We ran r2SCAN on monoclinic Ba5Pt2O9(O2) (space group C2/c, #15) and found that its G-modulus is 36.5 GPa, its elastic modulus is 96.5 GPa, its Poisson's ratio is 0.32, its crystallographic density D_x is 7.40 g cm⁻³, its bulk modulus is 86.1 GPa and its universal anisotropy factor A_U is 0.35.
When trigonal Cs3RbMo2S8 (space group P-3m1, #164) is calculated with r2SCAN+rVV10 shifted to the HSE06 gap, the index of refraction at 589 nm for light polarized perpendicular to the c-axis is 2.43 and the n_c(589 nm) is 2.47.
When orthorhombic Ca3Mg2In9 (space group Immm, #71) is calculated with r2SCAN, the Ca 3d PDOS at E_F (states/eV/Ca atom) is 0.40, the In 5s PDOS at E_F (states/eV/In atom) is 0.099 and the In 5p PDOS at E_F (states/eV/In atom) is 0.32.
We ran HSE06 on C6H8CuIN2 (space group P21/c) and found that its theoretical bandgap is 1.78 eV.